First-principles data

EuAlBS4 (space group I222); r²SCAN+U, with Eu²⁺ and U = 5 eV; position of the lowest empty 4f level by r2SCAN+U: 10.9 eV; position of the highest filled 4f level by r2SCAN+U: 0.3 eV